Computed values

formula; system; functional; remark; barrier along the proposed path, relative to the adsorbed reactant [eV]
elementary step Al(CH3)2Cl* → Al(CH3)2* + Cl* on NiAl(110) (Al/Ni termination) precovered with 7.5 Cl nm⁻²; 0.94 nm² cell; optB88-vdW//rev-vdW-DF2; "the same calculation in rev-vdW-DF2 missed its lab check on clean surfaces' barriers; the layer rearranges into a higher form than its reference, and a lower one may exist; an adsorbed state may be short-lived; no saddle was found on the path"; 0.93
the reaction Al(CH3)3* → Al(CH3)2* + CH3* on Al/Co-terminated CoAl(110) precovered with 6.6 CO per nm²; 0.91 nm² cell; optB88-vdW//rev-vdW-DF2; "the same calculation in rev-vdW-DF2 missed its lab check on clean surfaces' barriers; an adsorbed state may be short-lived; the layer rearranges into a higher form than its reference, and a lower one may exist; no saddle, as the path falls straight to the products; DFT didn't follow the whole path"; 0.07